Computed values

transition-state theory on ωB97M-V//r²SCAN+rVV10 predicts that the reaction Ru(dmbd)(CO)3 → Ru(dmbd)(CO)2* + CO (Ru(dmbd)(CO)3 = tricarbonyl(2,3-dimethylbutadiene)ruthenium) on amorphous Si3N4 with 4.3 NH2 and 4.3 NH per nm² (1.16 nm² cell, gas at 10 Pa) (remark: r2SCAN+rVV10 missed its lab check on sticking probabilities; its edge-sharing tetrahedra may be unusually reactive; one patch of a glass that a learned potential made; the slab has a lower form) has a log10 of the net turnover frequency in s⁻¹ at 150 °C, neglecting competing reactions of -15.7, a log10 of the net turnover frequency in s⁻¹ at 250 °C, neglecting competing reactions of -12.8, a log10 of the net turnover frequency in s⁻¹ at 350 °C, neglecting competing reactions of -10.8 and a log10 of the net turnover frequency in s⁻¹ at 450 °C, neglecting competing reactions of -9.3.

r²SCAN with HSE06 band edges predicts that chromium at an interstitial site in rutile (TiO₂) (remark: a lower state may be missing) has a 0–0 transition energy for electron capture starting from charge state +4 of 2.10 eV, a relaxation energy for electron capture in charge state +4 of 0.69 eV, a mean phonon energy of the q → q − 1 electron-capture transition with q = +4 of 79 meV, a lower-bound Huang-Rhys factor for capture of an electron by the defect with charge +4 of 8.7, a classical ΔEb for nonradiative electron capture at charge +4 of 0.72 eV and a FWHM at 300 K of the luminescence from electron capture by a centre of charge +4 of 0.58 eV.

r2SCAN gives an O atom (bonded to 1 Ga and 3 Zn; 3.66 Å from the defect) at interstitial H (charge -1; as a hydroxyl; nearest metals Zn at 2.6 Å, Zn at 2.7 Å, In at 2.7 Å, In at 2.9 Å and Zn at 3.4 Å) in non-crystalline InGaZnO₄ (remark: such values missed their lab check; a learned potential made the glass; it may ionize in a larger cell; metals trap two of the electrons, and in HSE06 such forms are almost never as stable as charge +1) a C_Q (e²qQ/h) of ¹⁷O of 1.93 MHz and an EFG tensor asymmetry of 0.80.

r2SCAN predicts that a vanadium-on-silicon substitution in MoSi₂ in I4/mmm has a ΔV_rel, 225-site supercell of 3.2 Å³, a shortest defect–Si distance of 2.59 Å and a QTAIM charge of the V defect atom of 0.94 e.

LDA predicts that AlN in the wurtzite structure ((0001) film with εxx = εyy = -1% in the film plane, single domain) (remark: not checked against measurements) has an elastic constant C11 of 415 GPa, an elastic constant C12 of 159 GPa, an elastic constant C13 of 114 GPa, an elastic constant C33 of 401 GPa and an elastic constant C44 of 111 GPa.

PBEsol ΔSCF on r²SCAN+rVV10 geometries gives an S atom (bonded to H and C, and to Co of the surface) of intact adsorbed EtSH on bare CoSi2(111), ending in a Si-Co-Si trilayer (coverage 0.91 per nm²) (remark: its lab check passed, but had no case like this) a S 2p3/2 core-level binding energy (CLBE, Fermi-level reference, aligned to one measured peak) of 163.58 eV.

PBEsol on r²SCAN geometries predicts that a tantalum-on-aluminum substitution in Al₂Cu in I4/mcm (remark: not checked against measurements) has a dissolution energy of Ta with elemental bulk Ta and Al as reference states of 0.54 eV.

HSE06 predicts that a chromium-on-zirconium substitution in baddeleyite (ZrO₂) (remark: this method missed its lab check on levels) has a 0–0 transition energy for electron capture starting from charge state 0 of 3.73 eV, a relaxation energy for electron capture in charge state 0 of 1.26 eV, a mean phonon energy of the q → q − 1 electron-capture transition with q = 0 of 78 meV, a lower-bound Huang-Rhys factor for capture of an electron by the defect with charge 0 of 16.2, a classical ΔEb for nonradiative electron capture at charge 0 of 1.21 eV and an Eem (radiative e⁻ capture, initial charge 0) of 2.47 eV.

r2SCAN gives interstitial O in amorphous In-Ga oxide (In:Ga = 1:1) (at a site where it rests at charge 0 as a peroxide ion, with O bonded to Ga at 1.92 Å, In at 2.27 Å, and O bonded to Ga at 1.91 Å, Ga at 2.05 Å) (remark: a learned potential made the glass; not checked against measurements, and a related check on crystals missed; a single hole may be bound too weakly; one site in one model) a trap depth Ec − Et (0/−1) of 0.25 eV, a trap depth Ec − Et (−1/−2) of 0.80 eV, a trap level Et − Ev (0/−1) of 1.35 eV and a trap level Et − Ev (−1/−2) of 0.80 eV.

r²SCAN ΔSCF on r²SCAN+rVV10 geometries predicts that a surface Ni atom (bonded to 4 Si, and to Ga of the adsorbate; 0.1 Å above the adsorbate-free surface's top heavy atom) beside reacted GaEt3 (split into C2H5Ga (on Ni) and 2 × C2H5 (on Si)) on bare Pnma-NiSi(010) (shortest cell edge along b) (0.89 nm⁻² coverage) (remark: its lab check passed, but had no case like this; the thin slab distorts; the surface is metastable, as it has a lower form; its calibration, in a metal, may not carry over; other products may be lower) has a Ni 2p3/2 core-level binding energy (CLBE, Fermi-level reference, aligned to one measured peak) of 853.32 eV.

RPBE//rev-vdW-DF2 gives Al(C₂H₅)₂I* → Al(C₂H₅)₂* + I* on the Al-terminated Al₃Ta(110) surface a forward activation barrier from the adsorbed reactant of 0.27 eV and a TS energy vs. gas-phase reactant of -0.32 eV.

ωB97M-V//ωB97X-D3(BJ) gives the gas-phase dissociation Rh(EtCp)(CO)2⁺ → Rh(EtCp)(CO)⁺ + CO (remark: not checked against measurements; far from the other functionals) a fragmentation energy at 0 K of 1.57 eV.